| formula | case | theory | remark | SAM thickness (uncoated surface's top atom to molecules' top atom, H atoms excluded) [Å] |
|---|---|---|---|---|
| bare monoclinic HfO2(001) | ordered monolayer of the sulfonic acid C18H38O3S (R-SO3H → RSO3* + H*, R = octadecyl, H* on a surface anion), 2.53 molecules per nm², 2 per cell | rev-vdW-DF2 | this kind of calculation missed its lab check; includes a rearrangement of the surface | 13.0 |
| bare Cu(111) | ordered monolayer of the phosphonic acid C4H11O3P (R-PO(OH)2 → RPO3* + H2, R = butyl), 5.21 molecules per nm², 2 per cell | rev-vdW-DF2 | this kind of calculation missed its lab check; includes a rearrangement of the surface; without spin, though the layer may be magnetic | 7.5 |
| bare W(110) | ordered monolayer of the phosphonic acid C11H25O3P (R-PO(OH)2 → RPO3H* + ½ H2, R = undecyl), 4.72 molecules per nm², 1 per cell | rev-vdW-DF2 | this kind of calculation missed its lab check | 15.2 |
| adsorbate-free Mo(110) surface | ordered monolayer of the carboxylic acid C7H6O2 (R-COOH → RCOO* + ½ H2, R = phenyl), 3.58 molecules per nm², 1 per cell | rev-vdW-DF2 | this kind of calculation missed its lab check; a carboxylate has bent over, and binds through its carbon too | 5.3 |